{"compound": "an adatom of Nb on free-standing monolayer 2H-MoS2", "method": "dielectric-dependent range-separated hybrid r2SCAN", "remark": "a charge is only barely stable", "maximum stable defect charge q_max [e]": 2, "lower limit of the stable charge-state range [e]": -1}